At the r²SCAN level, Mg_Ru substitution at the Σ3 (111)[1-10] STGB in CsCl-type RuAl (solute concentration per unit boundary area: 1.62 nm⁻²) (remark: not checked against measurements) shows a segregation energy at the most favorable site relative to the corresponding bulk RuAl site, negative if segregating of -0.09 eV.